First-principles data

orthorhombic Cu2LiKBr4 (I222), substitutional Zn on the Li site (Zn_Li), substitution level 1/4 by DFT (r2SCAN) → lattice constant a 6.889 Å, lattice constant b 7.866 Å, lattice constant c 8.337 Å, mean distance from the doped site to its 4 nearest neighbours 2.728 Å, change in volume per atom 1.412 %
CaCuW2O8 (P-1), neutral H interstitial, 36-atom cell by r2SCAN+D3(BJ)-ATM → net spin moment of the cell 2 μB, largest spin moment on one atom 0.598 μB
Si3Ge4 (C2/m) by DFT (PBEsol) → calculated band gap 0.47 eV
rhombohedral Ni2TiZrGe2 (11-20) surface (R3m), 6.0-Å-thick slab by r2SCAN+rVV10 → work function 4.17 eV
Be3HgTe2S2 (Cmm2) by r2SCAN+rVV10 → energy of formation -0.55 eV per atom
tetragonal CoRh4V4 (I4/mmm) by r2SCAN+SOC → density of states within about 0.4 eV of the Fermi level 1.001 states/eV per atom
triclinic Sn2Si4C3Ge3 (P1), neutral antisite Sn on the Ge sublattice (Sn_Ge) (next to 3 Si and 1 Sn), 24-atom simulation cell, with respect to the elemental phases by vdW-DF2 (remark: doubtful: it includes the strain energy of another functional's geometry) → defect formation energy 1.55 eV
K4SrCd3Bi4 (I-42m) by DFT (PBEsol) (remark: doubtful: the gap is so narrow that the bands may be crossed or inverted) → calculated band gap 0.02 eV
KNaPdSe2 (Cmc21), (110) surface, 14.3 Å film by BEEF-vdW → ionization potential 3.95 eV
lacunar spinel V4GeSe8 (F-43m), (001) surface, 5.0 Å film by BLYP → density of states within about 0.2 eV of the Fermi level 0.417 states/eV per atom, spin polarisation near the Fermi level 44.77 %, largest spin moment on one atom 1.053 μB
cubic Laves phase Cr2Nb, substitutional Ta on the Cr site (Ta_Cr), substitution level 1/16 by DFT (PBEsol) → substitution energy 0.41 eV
tetragonal FeMnBaP2 (I-4m2), substitutional As on the P site (As_P), substitution level 1/10 by DFT (PBEsol) → lattice constant a 3.787 Å, lattice constant c 12.29 Å, mean distance from the doped site to its 4 nearest neighbours 2.315 Å, change in volume per atom 1.095 %